First-principles data

[r²SCAN] Fe₅RhPd₄ (space group P4/mmm): volume per atom = 14 Å³ per atom